Calculated properties

CdBiO2I in No. 107; DFT-r2SCAN (remark: without LO-TO splitting); ω_max(Γ): 449 cm-1
Sc4AsP2Te in No. 65; HISS (remark: without LO-TO splitting); ω_max(Γ): 314 cm-1
Li4OI2 in I4/mmm; r2SCAN+D3(BJ)-ATM (remark: without LO-TO splitting); ω_max(Γ): 590 cm-1
Fr5CuO2Po in No. 123; DFT-PBEsol (remark: without LO-TO splitting); ω_max(Γ): 599 cm-1
TaRhNi4 in No. 216, +1.5% biaxial strain in the (001) plane, other dimensions held; DFT-r2SCAN (remark: without LO-TO splitting); ω_max(Γ): 409 cm-1
K3RbIn2Sb2 in No. 6; MACE-MPA-0 (machine-learned potential) (remark: without LO-TO splitting); ω_max(Γ): 137 cm-1
CaVO2 in No. 166; CHGNet 0.3.0 (machine-learned potential) (remark: not the ground state; without LO-TO splitting); ω_max(Γ): 432 cm-1
Pd3Cu in No. 47; DFT-PBEsol (remark: without LO-TO splitting); ω_max(Γ): 231 cm-1
rutile SnO2, -0.8% uniaxial strain along [110]; PET-OMat-S (machine-learned potential) (remark: without LO-TO splitting); ω_max(Γ): 712 cm-1; vs lab value: unstrained SnO2 (rutile, P42/mnm): highest zone-centre phonon 776 cm⁻¹ (single crystal, B2g, Raman)
La3In2Ga in P-3m1, +1.5% uniaxial strain along [11-20], other dimensions held; DFT-r2SCAN (remark: without LO-TO splitting); ω_max(Γ): 141 cm-1
In4SbP3 in No. 221; PET-OMAD-S (machine-learned potential) (remark: without LO-TO splitting); ω_max(Γ): 218 cm-1
BaRaCaWO6 in No. 216; DFT-r2SCAN (remark: without LO-TO splitting); ω_max(Γ): 826 cm-1
BaAgAuGa2 in No. 44; PET-OMat-S (machine-learned potential) (remark: without LO-TO splitting); ω_max(Γ): 170 cm-1
Sr2H3Br in P-3m1, on the lattice of Ba2H3Br; DFT-HSE06 (remark: without LO-TO splitting); ω_max(Γ): 825 cm-1
TiMo5Ir2 in No. 115; DFT-PBEsol (remark: without LO-TO splitting); ω_max(Γ): 348 cm-1
RuPd2NiGe2 in No. 115, +1.5% uniaxial strain along [001], other dimensions held; DFT-r2SCAN (remark: without LO-TO splitting); ω_max(Γ): 271 cm-1